Calculated properties

* fluorinated m-HfO$_{2}$(-111) with 18.3 F/nm², reaction Hf* + 4 F* + 2 PEt3(g) → Hf vacancy + HfF4(PEt3)2(g) at a top Hf atom (originally bonded to 6 F; already out on the surface, 6.3 Å from its lattice site), in a rebuilt form of the surface, 1.31 nm² cell: RPBE//r2SCAN+rVV10 (remark: not checked against measurements; the surface has many rebuilt forms, and lower ones may exist; the surface is metastable, as it has a lower form) overall reaction energy per atom removed 0.21 eV
* solid GaF$_{3}$ (R-3c), etch reaction GaF3(s) + 2 HBr(g) → GaFBr2(g) + 2 HF(g): RPBE//r2SCAN+rVV10 (remark: only r2SCAN+rVV10 has a lab check's verdict) overall reaction energy per atom removed 0.09 eV